## TiNi3-type ThPd3 (P63/mmc), neutral Pd vacancy (site 1 of 2), 32-atom cell
r²SCAN results
density of states within about 0.4 eV of the Fermi level: 0.252 states/eV per atom

## VNbN2 (P3m1), (11-20) facet, 4.7 Å thick layer
GGA-PBE results
surface energy: 1.3 J/m²

## CaZnSnSe4 (Aem2)
GGA-PBEsol results
density: 4.717 g/cm³
mean distance to the nearest neighbour: 2.538 Å
lattice constant a: 10.00 Å
lattice constant b: 8.389 Å
lattice constant c: 9.063 Å
mean distance from Ca to its 4 nearest neighbours: 2.936 Å

## Sc2InN3 (P-3m1)
GGA-PBE results
lattice constant a: 3.245 Å
lattice constant c: 15.82 Å

## ordered InGa0.5Al0.5O3 (P-6m2), point defect Sn_In, 1 of 6 replaced
GGA-PBEsol results
lattice constant a: 3.296 Å
lattice constant c: 12.11 Å
mean distance from the doped site to its 6 nearest neighbours: 2.118 Å
change in volume per atom: 1.198 %

## ordered Hf0.5Ti0.5O2 (I-4m2), neutral point defect V_Ti, 30 atoms per supercell
r²SCAN results
mean outward shift of the defect site's first shell of neighbours: 0.175 Å
largest shift of a host atom: 0.820 Å

## GaB5P3As3 (P3m1), point defect Ge_B (site 3 of 5), 1 of 15 replaced
r²SCAN results
lattice constant a: 3.414 Å
lattice constant c: 17.07 Å
mean distance from the doped site to its 4 nearest neighbours: 2.331 Å
change in volume per atom: 3.350 %

## WSO2 (P4/mmm)
GGA-PBEsol results
volume: 17 Å³ per atom

## α-germanium(II) selenide, ultrathin sheet, number of layers: 1
PET-MAD-S 1.6 (machine-learned potential) results
remark: doubtful: it includes the strain energy of another functional's geometry
formation energy: -0.1 eV per atom

## YSc2InN4 (I-4m2), point defect Si_N (next to 2 In, 3 Sc and 1 Y), 1 of 16 replaced
LDA results
theoretical gap between filled and empty levels: 0.000 eV

## orthorhombic platinum monosilicide, point defect Au_Pt, 1 of 16 replaced
GGA-PBEsol results
lattice constant a: 5.595 Å
lattice constant b: 3.626 Å
lattice constant c: 5.914 Å
mean distance from the doped site to its 10 nearest neighbours: 2.704 Å
change in volume per atom: 0.779 %

## ordered Sn0.5Si0.5S0.5Te1.25Se0.25, ultrathin sheet
GGA-PBE results
remark: doubtful: it includes the strain energy of another functional's geometry
energy of mixing from SnSiSSe3 and SnSiSTe3 as such sheets: 2.858 meV/atom

## ordered Sr0.5Ca0.5Zn2P2 (C2/m), (010) facet, 6.0 Å thick layer
HSE06@PBE results
theoretical band gap: 1.5 eV

## In2Al2AsSb3 (Pm), Ge substituting for As (site 1 of 2), 1 in 4
r²SCAN+D3(BJ) results
substitution energy: 1.4 eV

## VNbO4 (Imm2), (100) facet, 4.0 Å thick layer
GGA-PBE results
magnetic moment: 0.3 μB per atom

## caesium silver indium chloride double perovskite
MACE-MPA-0 (machine-learned potential) results
highest zone-centre vibration of the computed cell: 266.1 cm⁻¹

## FeCo2Zn (P4/mmm)
GGA-PBE results
volume: 12 Å³ per atom

## InAs, (110) film, about 9 Å thick, with P for the outermost As
HSE03 results
theoretical smallest direct gap: 1.423 eV

## GeSi2 (P-3m1), point defect Bi_Ge, biaxially strained by +1% in the (0001) plane ({111} in cubic notation), substituted fraction 1/8
LDA results
remark: doubtful
net spin moment of the cell: 0.000 μB
largest spin moment on one atom: 0.000 μB

## Cd6Te4SSe (Cm)
PET-OMat-S (machine-learned potential) results
volume: 33 Å³ per atom

## copper chromium disulfide (R3m), (11-20) facet, 6.9 Å thick layer
GGA-PBEsol results
surface energy: 0.8 J/m²

## 3C-SiC (F-43m), (110) surface, 14.0 Å film, hydrogen-capped
GGA-PBE results
distance between the film's outermost nuclei other than H: 12.36 Å
shortest distance between two atoms other than H: 1.875 Å

## GeSb2Se4 (R3m), ultrathin sheet, number of layers: 1
r²SCAN+rVV10 results
remark: doubtful: it includes the strain energy of another functional's geometry
formation energy: -0.2 eV per atom

## TiNbO4, (100)-oriented slab, thickness ≈ 13 Å, indexed as {110} in the underlying tetragonal cell, Se substituted for the outermost O
r²SCAN results
density of states within about 0.2 eV of the Fermi level: 0.352 states/eV per atom
spin polarisation near the Fermi level: 40.58 %
largest spin moment on one atom: 0.229 μB